Calculated properties

r2SCAN+rVV10 gives the band of the Hf-N stretch of N bonded to two C and Hf (mixed with the skeletal bend at N bonded to two C and Hf; the lower in wavenumber of 2 such; one mode per cell) at the reacting site after the step O-H* + HfCp(NMe2)3 → O-Hf(C5H5)(NMe2)2* + HNMe2 on α-cristobalite SiO2(101) with a single-silanol density of 4.9 nm⁻² (supercell cross-section 1.6 nm²) (remark: not checked against measurements; the product may have lower forms) an I_IR per cell (E ⊥ surface) of 0.4 km/mol. r2SCAN meta-GGA gives cleavage through a sheet of Si on Ir sites in the (111) plane of Ir [Fm-3m] (3.91 Si per nm² or 1 per 4 primitive cells of the plane, neutral cell, cut between atomic planes 2.22 Å apart) (remark: not checked against measurements) a W_sep(with Si) − W_sep(pure) per Si atom for rigid cleavage of -0.51 eV, an ideal cleavage strength (rigid separation) of 39.3 GPa and a relative shift of the maximum traction from the pure-crystal value of -7.4 %. TASK on r2SCAN+rVV10 geometries gives a shorted MIM capacitor with a wurtzite AlN(0001) dielectric and Pt(111) electrodes (8 cation planes thick, fcc Pt strained to fit the film, abrupt single-domain model, with 1/3 N removed and 1/3 O added for each outermost cation at its top interface) (remark: not checked against measurements; an electrode reconstructed; such voltages were far off in lab checks, mostly with the wrong sign) a built-in voltage V_bi (top minus bottom electron barrier, D = 0) of -0.52 V. r2SCAN+rVV10 gives Me2Si(NMe2)2 on the clean Pt(111) surface (non-dissociative adsorption, θ = 0.94 nm⁻²) (remark: this method missed its lab check) an adsorption energy, defined as E(adsorbate/surface) − E(surface) − E(free adsorbate) of -2.08 eV. r2SCAN meta-GGA predicts that an ordered alloy with Sb on 1 of 16 Mo sites in Mo [Im-3m, No. 229] (charge-neutral Mo15Sb cell with Pm-3m symmetry, uniaxial tensile loading along [100], all other stress components relaxed to zero) has a ΔV/V_0 at 13.7% tensile strain of 4.6 %, a ΔV/V_0 at 15% tensile strain of 4.7 % and a ΔV/V_0 at 17.5% tensile strain of 4.6 %. HSE06 hybrid DFT predicts that O-site Cl in amorphous In-Zn mixed oxide ([In]:[Zn] = 1:1) (remark: a learned potential made the glass; not checked against measurements; some sites trap no further electrons; some of its traps are shallow in r2SCAN, and may ionise in a larger cell) has a standard deviation of the (+1/-1) charge transition level over sites of 0.26 eV. HISS gives a germanium dopant on a hafnium site (Ge_Hf) in ordered Hf0.5Zr0.5O2 [Pc, No. 7] (total magnetic moment 1 μB for q = +1 and 0 μB for q = 0) a total mass-weighted distortion ΔQ (+1/0) of 3.82 amu^½ Å and a maximum atomic displacement between charge states +1 and 0 of 0.29 angstrom. DFT (PBEsol) predicts that Er-doped polar orthorhombic Hf0.5Zr0.5O2 (Pca2₁) with Er on 6.25% of cation sites and charge-compensating vacancies on 1.56% of O sites ((001) film, +2% biaxial strain, Hf15Zr15Er2O63 SQS cell, homogeneous polarization switching with polar and spacer layers interchanged) (remark: the same calculation in r2SCAN+rVV10 missed its lab check; probably an upper bound; real films switch at far lower fields) has an intrinsic coercive field for forward switching, from the steepest slope of the energy path of 24.1 MV/cm and an intrinsic coercive field from the maximum slope of the switching path, backward of 20.6 MV/cm. r2SCAN+rVV10 predicts that the reaction Mg(CH3COO)* + Cl* + CH3COOH(g) → Mg(CH3COO)2* + HCl(g) at a top Mg atom (originally bonded to 5 Cl) on MgCl2(10-14) facet (1.56 nm^2 surface supercell) (remark: not checked against measurements) has a ΔE_rxn for the ligand-uptake step of -0.18 eV. DFT-LDA gives the wurtzite polymorph of ZnO with S substituting for 8.33 of every 100 anions (relaxed lattice, Zn48O44S4 simulation cell) (remark: not checked against measurements) a thickness-mode electromechanical coupling coefficient kt² of 6.9 %. BEEF-vdW on rev-vdW-DF2 geometries predicts that an ordered monolayer of the carboxylic acid C7H6O2 (R-COOH → RCOO* + H*, R = phenyl, H* on a surface anion) on pristine (1-102) face of the α polymorph of Al2O3 (remark: not checked against measurements; a small difference, which magnifies errors) has an energy change per molecule added on taking the packing density from 2.74 to 4.11 per nm² (negative if energy is released) of -3.1 eV. DD-PBE0 on HSE06 geometries gives Hf on Zr's site next to La on Zr's site in monoclinic ZrO2 [P21/c] (charge 0, spin 1/2, about C1 symmetry, nucleus: Zr with 7 O at 2.03 to 2.33 Å, 3.9 Å from the atom with the most spin) (remark: a lower, rearranged state exists) a quadrupolar coupling constant of ⁹¹Zr of 22.9 MHz and a spin density integrated over the atom's Voronoi cell of 0.004 electrons. harmonic transition-state theory on RPBE//rev-vdW-DF2 predicts that the reaction MoCp2* → Mo(Cp)* + (Cp)* on Mo/N-terminated β-Mo2N(001) (remark: an adsorbate's ring lies on the surface, and has nearly left its metal) has a log₁₀ of the forward rate constant k_f (s⁻¹) at 200 °C of 8.2, a log₁₀ of the forward rate constant k_f (s⁻¹) at 300 °C of 9.3 and a log₁₀ of the forward rate constant k_f (s⁻¹) at 400 °C of 10.1. rev-vdW-DF2 gives the reaction AlH2(N(CH3)3)* → AlH2* + N(CH3)3* on Al/Cu-terminated η2-CuAl(001) (axes b < c < a) (remark: this method puts whole depositions too far uphill) a Δ_rE for separately adsorbed species of 0.00 eV. rev-vdW-DF2 gives the band of the twist of NH2 bonded to two Hf (mixed with the wag of NH2 bonded to two Hf; 2 modes per cell) at the reacting site before the step N-H* + MoO2Cl2 → N-MoO2Cl* + HCl on aminated m-HfO2(001) (bridging NH2: 3.8 nm⁻², bridging OH: 3.8 nm⁻²) (supercell cross-section 1.1 nm²) (remark: not checked against measurements) an I_IR per cell (E ⊥ surface) of 2.8 km/mol. r2SCAN meta-GGA predicts that an ordered alloy with N on 1 of 16 Si sites in Si [Fd-3m, No. 227] (Si15N (R3m), uncharged cell, pure shear stress on (111) along [11-2], other stresses zero) (remark: the cell distorts with no load, and only one orientation of that was followed) has a separation of the neighboring silicon atoms pulled apart most when sheared to 14% strain of 2.363 angstrom, a separation of the neighboring silicon atoms pulled apart most when sheared to 15.8% strain of 2.367 angstrom and a separation of the neighboring silicon atoms pulled apart most when sheared to 16.2% strain of 2.371 angstrom. HSE06 hybrid DFT predicts that a molybdenum dopant on a zinc site (Mo_Zn) in Zn2SnO4 [P4_122, No. 91] (site 4a, first shell 6 × O at 2.13 Å on average, μ_i = μ_i(elemental)) (remark: a lower state may be missing; a hybrid suits this metal reservoir poorly; not checked against measurements) has an E_form (E_F at midgap) of -1.37 eV, an energetically most favorable charge state, Fermi level halfway between VBM and CBM of 2 e, a formation energy (charge +4, Fermi level at VBM) of -6.71 eV, a formation energy (charge +3, Fermi level at VBM) of -6.11 eV, a formation energy (charge +2, Fermi level at VBM) of -4.68 eV and a formation energy (charge +1, Fermi level at VBM) of -2.40 eV. DD-RSH-CAM predicts that an Ag dopant on a Be site in alpha-BeO (remark: a further charge may be stable; this method missed its lab check) has a lower limit of the stable charge states of -3 e. r2SCAN on HSE06 geometries predicts that a chromium dopant on a lanthanum site (Cr_La) in hexagonal La2O3 [P-3m1, No. 164] (charge -1, spin 2, about C1 symmetry, nucleus: O with 1 Cr at 2.00 Å and 3 La at 2.34 to 2.49 Å, 2.0 Å from the atom with the most spin, mean of 2 alike) (remark: in a test radical the isotropic part was over 25% off the all-electron value) has an isotropic hyperfine interaction with the oxygen-17 nucleus of -0.39 MHz and an anisotropic part b of the ¹⁷O hyperfine interaction (A∥ = a_iso + 2b) of 1.30 MHz. HSE06-D3(BJ)//r2SCAN+rVV10 predicts that the reaction Sb2(g) → Sb2* (adsorption of a growth species) on clean (2×2)-reconstructed GaAs(111)A surface (periodic surface cell, 1.66 nm²) (remark: not checked against measurements) has an energy change on adsorption ΔE of -2.13 eV. PBE0-D3(BJ)//ωB97X-D3(BJ) gives the gas-phase ion-pair formation e⁻ + Fe(CO)4(NCMe) → Fe(CO)3(NCMe)⁻ (rearranged) + CO⁺ + e⁻ (NCMe: acetonitrile) (remark: not checked against measurements; the double hybrid and the other functionals disagree) a reaction threshold energy from thermochemistry at 0 K of 13.45 eV. PBEsol (partly with r2SCAN force constants) + T-matrix and Boltzmann transport predicts that a lanthanum dopant on a silicon site (La_Si) in 4H-SiC (1×10²⁰ neutral defects per cm³ on Si k sites of the 4H polytype, 1 unpaired electron each) (remark: the same calculation in r2SCAN missed its lab check; leaves out scattering by the defect's spin or reorientation; from a small supercell, whose images affect the defect strongly; the force constants are rough; sensitive to a small gap between the defect's levels) has an in-plane (⊥ c) lattice thermal conductivity at 300 K of 117 W/m-K and a κ_ph(300 K) along c of 106 W/m-K. ωB97M-V/SMD//B3LYP-D4 predicts that the aqueous cleavage of the Ga-As bond of Ga(OH)2(H2O)-AsH2 (a cluster model of GaAs) by HF (2 further explicit waters, etchant at 1 mol/L, a path on which the metal first binds the new group) (remark: this method missed its lab check; the metal has fewer neighbors than in many solids, so may react far more easily than its film; the metal may hold too few waters; ωB97M-V's barriers on metals are below measured ones) has a gas-phase electronic term ΔE‡_gas of the Gibbs energy of activation at 25 °C of 122.3 kJ/mol, an implicit solvation term in ΔG‡ (25 °C) of -34.7 kJ/mol, a vibrational zero-point term in the activation Gibbs energy at T = 25 °C of -12.6 kJ/mol, a thermal enthalpy term in the activation free energy at 25 °C of -2.9 kJ/mol and a −TΔS‡ at 25 °C of 6.9 kJ/mol. harmonic transition-state theory on RPBE//rev-vdW-DF2 predicts that the reaction SiH3Cl* → SiH3* + Cl* on Si-terminated tetragonal WSi2(112) precovered with 6.4 Br per nm² (1.24 nm² cell) (remark: the surface itself rearranges; the layer has a lower arrangement that the search missed; the layer rearranges into a higher form than its reference, and a lower one may exist; the reactant is unbound in this method, so this means little) has a log₁₀ of the forward rate constant k_f (s⁻¹) at 200 °C of -15.8, a log₁₀ of the forward rate constant k_f (s⁻¹) at 300 °C of -11.1 and a log₁₀ of the forward rate constant k_f (s⁻¹) at 400 °C of -7.7.